crystal & symmetry & method & formation energy from the elements [eV atom⁻¹] \\
\hline
NaCdO2 & R-3m & SevenNet-l3i5 (machine-learned potential) & -0.98 \\